formula	symmetry	theory	density ρ [g/cm3]	mean NN distance [Å]	a [Å]	unit-cell parameter c [Å]	average distance from the Hf site to its 8 nearest neighbors [Å]
Hf4CrFe3	P4/mmm, No. 123	PBEsol	12.66	2.700	3.120	12.58	2.709